At the HSE06 ΔSCF on r2SCAN+rVV10 geometries level, a surface Hf atom (bonded to 5 O, and to Cl of the adsorbate; 1.9 Å below the adsorbate-free surface's top heavy atom) beside reacted HfCl4 (split into Cl3Hf (on Hf and O) and Cl (on Hf)) on clean a-HfO2 slab (at a coverage of 0.84/nm²) (remark: its lab check passed, but had no case like this; one small patch, and a learned potential made the glass; other products may be lower; less sure for a transition metal in a compound) shows a core-level Hf 4f7/2 binding-energy shift (relative to the substrate's own line) of -0.17 eV.